Calculated properties

RPBE on r²SCAN geometries run on V₂N (P3̄1m, No. 162), dissolved W, rich limits set by the pure elements or spontaneous vacancies, ignoring other compounds (remark: the same calculation in r2SCAN missed its lab check; this route is in doubt) finished: equilibrium activation energy Q for diffusion via V vacancies in the V-rich limit, measured from its lowest-energy site = 5.55 eV, equilibrium activation energy for diffusion by the V vacancy mechanism, relative to its most stable site (N-rich limit) = 4.28 eV